{"compound": "amorphous Ga-Zn-O with Ga:Zn = 1:1", "system": "Ga atom (bonded to 4 O; to 5 O without the defect; 3.09 Å from the defect) at an O vacancy holding one H (charge +1; as H on metal; the missing O was bonded to 1 Ga and 3 Zn; nearest metals Ga at 1.9 Å, Zn at 2.1 Å, Zn at 2.7 Å, Ga at 2.8 Å and Zn at 3.1 Å)", "method": "HSE06 on r²SCAN geometries", "remark": "such values missed their lab check; a learned potential made the glass", "gallium-71 quadrupolar coupling C_Q [MHz]": 25.8}
{"compound": "amorphous In-Ga-O with In:Ga = 1:5", "system": "Ga atom (bonded to 4 O at 1.83 to 1.85 Å), defect-free, quenched sample 6", "method": "r²SCAN with semicore states", "remark": "such values missed their lab check; a learned potential made the glass", "gallium-71 quadrupolar coupling C_Q [MHz]": 5.8}
{"compound": "amorphous Ga2O3", "system": "Ga atom (bonded to 4 O; 2.97 Å from the defect) at an O vacancy (charge 0; the missing O was bonded to 3 Ga; nearest metals Ga at 2.1 Å, Ga at 2.1 Å, Ga at 2.3 Å, Ga at 3.0 Å and Ga at 3.2 Å)", "method": "r²SCAN", "remark": "such values missed their lab check; a learned potential made the glass", "gallium-71 quadrupolar coupling C_Q [MHz]": -9.5, "quadrupole asymmetry parameter η": 0.36}
{"compound": "amorphous In-Ga-O with In:Ga = 1:2", "system": "Ga atom (bonded to 4 O; 3.88 Å from the defect) at an O vacancy (charge 0; the missing O was bonded to 3 Ga; nearest metals Ga at 1.6 Å, Ga at 2.0 Å, Ga at 2.1 Å, In at 3.3 Å and Ga at 3.4 Å)", "method": "LAK on r²SCAN geometries", "remark": "such values missed their lab check; a learned potential made the glass; includes a lasting rearrangement of the glass", "gallium-71 quadrupolar coupling C_Q [MHz]": -17.8}
{"compound": "amorphous Ga-Zn-O with Ga:Zn = 2:1", "system": "Ga atom (with a share of the trapped electrons; neighbours O at 1.87, 1.89 and 1.94 Å; nearest metal Ga at 2.67 Å; 1.43 Å from the defect) at an O vacancy (charge 0; the missing O was bonded to 2 Ga and 1 Zn; nearest metals Ga at 1.4 Å, Ga at 1.7 Å, Zn at 2.1 Å, Ga at 3.5 Å and Ga at 3.8 Å)", "method": "r²SCAN", "remark": "such values missed their lab check; a learned potential made the glass; the sign means little, as η is near 1", "gallium-71 quadrupolar coupling C_Q [MHz]": -12.6, "quadrupole asymmetry parameter η": 0.90}
{"compound": "amorphous Ga-Zn-O with Ga:Zn = 5:1", "system": "Ga atom (bonded to 4 O at 1.79 to 1.91 Å), defect-free, quenched sample 3", "method": "r²SCAN with semicore states", "remark": "such values missed their lab check; a learned potential made the glass", "gallium-71 quadrupolar coupling C_Q [MHz]": -25.8}
{"compound": "amorphous indium gallium zinc oxide with an atomic ratio of In:Ga:Zn = 2:3:1", "system": "Ga atom (bonded to 5 O; 2.83 Å from the defect) at interstitial H (charge +1; as a hydroxyl; nearest metals Ga at 2.4 Å, In at 2.5 Å, Ga at 2.5 Å, Ga at 2.8 Å and Ga at 3.0 Å)", "method": "r²SCAN", "remark": "such values missed their lab check; a learned potential made the glass; includes a lasting rearrangement of the glass", "gallium-71 quadrupolar coupling C_Q [MHz]": -6.7, "quadrupole asymmetry parameter η": 0.41}
{"compound": "amorphous indium gallium zinc oxide with an atomic ratio of In:Ga:Zn = 1:4:1", "system": "Ga atom (bonded to 5 O at 1.85 to 2.04 Å), defect-free, quenched sample 5", "method": "r²SCAN with semicore states", "remark": "such values missed their lab check; a learned potential made the glass", "gallium-71 quadrupolar coupling C_Q [MHz]": -15.1}
{"compound": "amorphous In-Ga-Zn oxide (In:Ga:Zn = 1:2:1)", "system": "Ga atom (bonded to 5 O; to 6 O without the defect; 2.77 Å from the defect) at interstitial H (charge +1; as a hydroxyl; nearest metals Ga at 2.4 Å, Ga at 2.8 Å, Ga at 2.8 Å, Zn at 2.8 Å and Ga at 2.9 Å)", "method": "r²SCAN", "remark": "such values missed their lab check; a learned potential made the glass; includes a lasting rearrangement of the glass", "gallium-71 quadrupolar coupling C_Q [MHz]": 15.4, "quadrupole asymmetry parameter η": 0.57}
{"compound": "amorphous In-Ga oxide (In:Ga = 1:1)", "system": "Ga atom (bonded to 4 O; 3.25 Å from the defect) at interstitial H (charge -1; as a hydroxyl; nearest metals In at 2.4 Å, Ga at 2.4 Å, Ga at 2.5 Å, Ga at 2.8 Å and Ga at 3.1 Å)", "method": "r²SCAN", "remark": "such values missed their lab check; a learned potential made the glass; it may ionize in a larger cell; metals trap two of the electrons, and in HSE06 such forms are almost never as stable as charge +1", "gallium-71 quadrupolar coupling C_Q [MHz]": 18.3, "quadrupole asymmetry parameter η": 0.78}